MoGa6In8SiF32 (C2/m, #12) | r2SCAN | crystallographic density D_x 4.48 g/cm^3 | signed distance to the hull of all other phases (positive above) 91 meV per atom | E_coh 4.06 eV/atom
NbMnLa2O6 (P21/c, #14) | r2SCAN | site magnetic moment (max.) 4.09 Bohr magnetons | volume magnetization μ_0M 0.35 T | energy gain of the FM state over the most stable alternative spin configuration 20 meV per magnetic atom